With r²SCAN, of the electrons alone, at long wavelengths, we obtain for ScInS3 in Cmc2_1 a birefringence of 0.446 and a refr. index of 2.434. With r²SCAN+U+rVV10, we obtain for BaCu(CO3)F2 in Pbcm a modulus of rigidity (G) of 40 GPa and a Young modulus of 103 GPa. Calculations on Mg2AlSbN4 in Pmn2_1 with Boltzmann equation in the hybrid HSE06 yield a relative weight of the Wigner coherence term in κ_lat at 300 K (BTE with the HSE06 hybrid functional) of 0.32 %, a HSE06 Boltzmann-transport lattice thermal conductivity anisotropy (highest/lowest direction) at 300 K of 1.37, a HSE06-BTE phonon thermal conductivity at 300 K, minimised over all directions of 46.20 W/m-K, a mean relative phonon linewidth at 300 K (HSE06) of 0.4 % and an average lattice thermal conductivity at 300 K (HSE06) of 56.52 W/m-K. With r²SCAN+rVV10, we obtain for an YSc2Te(011) slab in Cmcm a WF of 3.64 eV. Calculations on 3R-CuInO2 with DFT (r2SCAN) yield a modulus of rigidity (G) of 40 GPa and a Young modulus of 109 GPa. With DFT (r2SCAN), we obtain for ZnGaPS in Pmn2_1 a compression modulus of 82 GPa. Calculations on BaIn2Bi in Cmcm with DFT (LDA) yield a cell volume per atom of 30.2 Å^3/atom. Calculations on a Ti5GeSi2(001) slab in Cmcm with DFT (r2SCAN) yield a WF of 3.42 eV.